{"formula": "rhodium–xenon neutral-atom pair in isolation", "case": "lowest electronic state found, the interaction energy over the bare nuclei's repulsion", "xc": "scalar-relativistic r²SCAN", "remark": "not checked against measurements", "screening function at r = 1.4 Å": 0.00191, "screening function at r = 1.5 Å": 0.00132, "screening function at r = 1.6 Å": 0.000913, "screening function at r = 1.8 Å": 0.000417, "screening function at r = 2 Å": 0.000157, "screening function at r = 2.2 Å": 4.03e-05}
{"formula": "amorphous mixed oxide of indium, gallium and zinc in the atomic proportions 1:2:1", "case": "O atom (bonded to 1 In and 2 Ga; 2.81 Å from the defect) at interstitial H (charge -1; as a hydroxyl; nearest metals Ga at 2.5 Å, Ga at 2.6 Å, Zn at 2.6 Å, In at 2.8 Å and Ga at 2.8 Å)", "xc": "r²SCAN", "remark": "not checked against measurements; a learned potential made the glass; it may ionize in a larger cell; metals trap two of the electrons, and in HSE06 such forms are almost never as stable as charge +1; without the cell's charged background, about 0.2 eV higher per unit of positive charge; with the core hole its sign may differ", "initial-state O 1s core-level binding energy shift relative to the O average in the defect-free film [eV]": -0.34, "initial-state O 1s core-level binding energy shift relative to the same atom in the defect-free structure [eV]": -0.20}
{"formula": "amorphous mixed oxide of indium, gallium and zinc in the atomic proportions 1:3:6", "case": "O atom (neighbours Ga at 1.90 Å (which has 5 O), Zn at 1.91 Å (4 O), Zn at 2.01 Å (5 O), Zn at 2.22 Å (4 O)), defect-free, quenched sample 4, 1 eV broadening, energy scale calibrated to ZnO's measured peak", "xc": "r²SCAN with half a core hole", "remark": "such values missed their lab check; a learned potential made the glass", "O K-edge onset energy (σ = 0.25 Mb) [eV]": 532.02, "spectral centroid E_c of the oxygen K-edge absorption in the range 528 to 548 eV [eV]": 539.05, "E_peak (O K-edge XAS, peak 1 of 3) [eV]": 534.7, "O K-edge XAS peak position (peak 2 of 3) [eV]": 539.0, "oxygen K-edge NEXAFS peak position (3rd peak out of 3) [eV]": 541.1}
{"formula": "the gas-phase dissociation SiCl(OSiH3) → SiCl + SiH3O", "xc": "PBE0-D3(BJ)//ωB97X-D3(BJ)", "remark": "not checked against measurements", "bond dissociation energy (BDE) at 0 K [eV]": 5.26}
{"formula": "boron at the Σ19 (116)[1-10] symmetric tilt boundary of body-centered cubic Mo", "case": "most stable interstitial site, one solute atom per 0.61 nm²", "xc": "r²SCAN", "remark": "this method missed its lab check", "impurity segregation energy, bulk Mo interstitial site as zero (negative = exothermic segregation) [eV]": -3.41}
{"formula": "Hf0.5Zr0.5O2:Sr (Pca2₁, 3.12% cation-site substitution, 1.56% of O sites vacant for charge balance)", "case": "(111) film at -2% biaxial strain, one quasi-random Zr16Hf15SrO63 cell", "xc": "r²SCAN+rVV10", "ECN(O)": 3.4, "average bond length of O [angstrom]": 2.123}
{"formula": "AlAs", "case": "As vacancy, in its lowest form at each charge", "xc": "DD-r²SCAN", "remark": "not checked against measurements", "V_rel (q = -1, E_F = VBM) [Å^3]": -23.8, "relaxation volume in charge state -1 with the Fermi level at the conduction band minimum [Å^3]": -20.9, "biaxial strain coefficient of the defect formation energy ((001) plane, tensile positive), lowest value over all orientations, charge state -1, Fermi energy at the valence-band edge [meV/%]": 27, "maximum dE_f/dε over defect orientations for biaxial tensile strain in the (001) plane, q = -1, E_F at the VBM [meV/%]": 311, "dE_f/dε for uniaxial stress ∥ [110] (ε > 0 in tension, q = -1, E_F = E_VBM, min. over orientations) [meV/%]": 13, "strain coefficient of the formation energy (tension positive) for uniaxial loading along [110] with free lateral relaxation, most positive over orientations, charge -1, Fermi level at E_V [meV/%]": 153}
{"formula": "SiCl(ads) on Si-terminated t-MoSi2(112) with preadsorbed Si (4.8 nm⁻²)", "case": "1.24 nm² cell", "xc": "optB88-vdW//rev-vdW-DF2", "remark": "the same calculation in rev-vdW-DF2 missed its lab check on clean surfaces; the surface itself rearranges", "change in adsorption energy relative to the clean surface (positive = weaker binding) [eV]": -0.49}